DFT results

1. O5RuSr in P21/c: r2SCAN calculated density 4.19 g/cm^3, atomization energy per atom 4.70 eV per atom
2. F2Ge2S3 in C2/c: r2SCAN+rVV10 calculated density 3.21 g/cm^3, energy relative to the most stable decomposition products 20 meV atom⁻¹, atomization energy per atom 3.89 eV per atom
3. L12 Au3Pd: r2SCAN calculated density 17.21 g/cm^3, energy relative to the most stable decomposition products 7 meV atom⁻¹, atomization energy per atom 3.68 eV per atom, total density of states (TDOS) at EF 0.32 per eV per atom
4. AsSe in C2/m: r2SCAN+rVV10 calculated density 4.78 g/cm^3, atomization energy per atom 2.96 eV per atom; vs experiment: AsSe (monoclinic, P21/c): density 4.811 g/cm³
5. NiO5Zr2 in Cmcm: r2SCAN+U calculated density 4.98 g/cm^3, energy relative to the most stable decomposition products 116 meV atom⁻¹
6. CrSSe3TiZn in P3m1: r2SCAN+rVV10 calculated density 5.09 g/cm^3, energy relative to the most stable decomposition products 37 meV atom⁻¹, atomization energy per atom 4.15 eV per atom
7. BSc3Sn4 in I-4m2: r2SCAN calculated density 5.62 g/cm^3, energy relative to the most stable decomposition products 259 meV atom⁻¹, atomization energy per atom 4.26 eV per atom, total density of states (TDOS) at EF 0.42 per eV per atom
8. MgN2W in R3m: r2SCAN calculated density 10.09 g/cm^3, energy relative to the most stable decomposition products 14 meV atom⁻¹, atomization energy per atom 5.88 eV per atom
9. AcBaIrLiO6 in F-43m: r2SCAN calculated density 8.54 g/cm^3, energy relative to the most stable decomposition products -28 meV atom⁻¹, atomization energy per atom 5.45 eV per atom
10. N3Nb2Ni in P63/mcm: r2SCAN calculated density 7.82 g/cm^3, energy relative to the most stable decomposition products 96 meV atom⁻¹, atomization energy per atom 6.17 eV per atom, total density of states (TDOS) at EF 0.07 per eV per atom
11. Mg2O12Pd3Ti2 in P2/m: r2SCAN+U calculated density 4.68 g/cm^3, energy relative to the most stable decomposition products 118 meV atom⁻¹
12. FeSc2 in P-1: r2SCAN calculated density 4.07 g/cm^3, energy relative to the most stable decomposition products 108 meV atom⁻¹, atomization energy per atom 4.21 eV per atom, total density of states (TDOS) at EF 0.64 per eV per atom
13. AsKMn in P4/nmm: r2SCAN+rVV10 calculated density 3.86 g/cm^3, energy relative to the most stable decomposition products -152 meV atom⁻¹, atomization energy per atom 3.17 eV per atom
14. Ti2TaN2 in C2/m: r2SCAN calculated density 8.82 g/cm^3, energy relative to the most stable decomposition products 11 meV atom⁻¹, atomization energy per atom 6.94 eV per atom, total density of states (TDOS) at EF 0.42 per eV per atom
15. CuLaSiTe4 in P2/c: r2SCAN+rVV10 calculated density 5.63 g/cm^3, energy relative to the most stable decomposition products 119 meV atom⁻¹, atomization energy per atom 3.96 eV per atom, total density of states (TDOS) at EF 0.44 per eV per atom
16. C4Cr2MoW in R-3m: r2SCAN calculated density 9.50 g/cm^3, energy relative to the most stable decomposition products 267 meV atom⁻¹, atomization energy per atom 6.20 eV per atom, total density of states (TDOS) at EF 0.54 per eV per atom
17. Ba2CaSe in P4/nmm: r2SCAN calculated density 3.61 g/cm^3, energy relative to the most stable decomposition products 84 meV atom⁻¹, atomization energy per atom 3.28 eV per atom, total density of states (TDOS) at EF 0.50 per eV per atom
18. H6LiPt2 in Fm-3m: r2SCAN calculated density 8.18 g/cm^3, energy relative to the most stable decomposition products -3 meV atom⁻¹, atomization energy per atom 3.21 eV per atom, total density of states (TDOS) at EF 0.11 per eV per atom
19. YRuVO6 in P-1: r2SCAN calculated density 4.93 g/cm^3, energy relative to the most stable decomposition products 129 meV atom⁻¹, atomization energy per atom 6.04 eV per atom
20. FeMnSn in Cmcm: r2SCAN calculated density 7.95 g/cm^3, atomization energy per atom 3.62 eV per atom, total density of states (TDOS) at EF 0.453 per eV per atom
21. BiLaO6Sb in P-31c: r2SCAN+rVV10 calculated density 6.90 g/cm^3, energy relative to the most stable decomposition products 103 meV atom⁻¹, atomization energy per atom 5.01 eV per atom, total density of states (TDOS) at EF 0.04 per eV per atom
22. LaRuF7 in P21/c: r2SCAN+rVV10 calculated density 5.00 g/cm^3, energy relative to the most stable decomposition products 3 meV atom⁻¹, atomization energy per atom 5.01 eV per atom
23. Ni3Si2Te2 in R-3m, no spin: r2SCAN+rVV10 calculated density 7.22 g/cm^3, atomization energy per atom 4.39 eV per atom, total density of states (TDOS) at EF 0.504 per eV per atom
24. Cl3LiS3Ti2 in P-31m: rev-vdW-DF2 calculated density 2.84 g/cm^3, energy relative to the most stable decomposition products 10 meV atom⁻¹